DFT results

Crystal; Space group; System; Functional; Remark; Result
cubic CdMg3Te4; #215; B-on-Te substitution (BTe), an ordered alloy; r2SCAN+rVV10 with HSE06 band edges; a further charge may be stable; lowest stable charge -2 e
bare Pd(111); -; Cl atom (bonded to 3 Pd of the surface) of the adsorbed product of the step TiCl4 → TiCl3* + Cl*, coverage 0.95 per nm²; RPBE ΔSCF on r2SCAN+rVV10 geometries; "not checked against measurements; the product may have lower forms"; core-level Cl 2p3/2 binding-energy shift (relative to Cl bonded to Ti in gaseous TiCl4, after adding the adsorbate-free surface's work function) -2.78 eV
H atom transfer from adsorbed SiHI3 to the Si-terminated Mo5Si3(110) surface, leaving SiI3*; -; -; r2SCAN+rVV10//rev-vdW-DF2; "the same calculation in rev-vdW-DF2 missed its lab check; it probably has a faster way to split; DFT didn't follow the whole path"; "activation barrier from the adsorbed reactant 0.43 eV; energy of the transition state relative to the gas-phase reactant -0.47 eV"
Ni(iPr-amd)2 adsorbed on Al-terminated Ni2Al3(10-11); -; iPr-amd: N,N'-diisopropylacetamidinate; RPBE//rev-vdW-DF2; "the same calculation in rev-vdW-DF2 missed its lab check on binding energies; some starts fell apart, so it may be short-lived"; "harmonic free energy of adsorption at 10 Pa (200 °C) -0.26 eV; harmonic free energy of adsorption at 10 Pa (300 °C) 0.13 eV; harmonic free energy of adsorption at 10 Pa (400 °C) 0.50 eV"
4H-SiC (P63mc) with V on 2.78% of the C sites (1.3×10²¹ cm⁻³); -; periodic array of neutral dopants, site beside 4 Si (hexagonal), at the undoped r2SCAN lattice, site symmetry m, no spin-orbit coupling; TASK on r2SCAN geometries; "not checked against measurements; another form is close in energy, and other methods may prefer it"; "mean energy of the majority-spin V d level in the conduction band (above the valence band edge) 3.63 eV; bottom of the majority-spin V d level in the conduction band (above the valence band edge) 3.19 eV; top of the majority-spin V d level in the conduction band (above the valence band edge) 4.29 eV; filling of the majority-spin V d level in the conduction band 0.0 %; share on V of the majority-spin V d level in the conduction band 51 %"
the gas-phase protolysis SiF4 + (CH3)3CNH2 → SiF3NHC(CH3)3 + HF; -; -; transition-state theory with Eckart tunneling on PW6B95-D3(BJ)//ωB97X-D3(BJ); the same calculation in ωB97M-V missed its lab check on rates; "log10 of the rate constant in cm³ molecule⁻¹ s⁻¹ (100 °C, high-pressure limit) -27.4; log10 of the rate constant in cm³ molecule⁻¹ s⁻¹ (200 °C, high-pressure limit) -24.7; log10 of the rate constant in cm³ molecule⁻¹ s⁻¹ (300 °C, high-pressure limit) -22.9; log10 of the rate constant in cm³ molecule⁻¹ s⁻¹ (400 °C, high-pressure limit) -21.6"
interstitial H in the near-interface region of the Al2O3/As-terminated GaAs(001) system; -; 1.0 Å into the GaAs from interface 2, the lower As-terminated (001) face of GaAs against Al2O3, bonded to 1 As at charge +1, bonded to 1 As at charge -1; DFT (r2SCAN); "one site in one model; the same calculation in HSE06 missed its lab check"; transition level above valence band of GaAs (+1/-1) 0.73 eV
cubic ZrC; #225; Ni diffusion via vacancies, on C's site, paired with a vacancy of C; PBEsol on r2SCAN geometries; "not checked against measurements; activation energies built on it missed their lab check"; "migration barrier (in all three dimensions) 2.59 eV; top of the highest hop in which the guest moves (above the lowest guest-vacancy pair) 1.06 eV"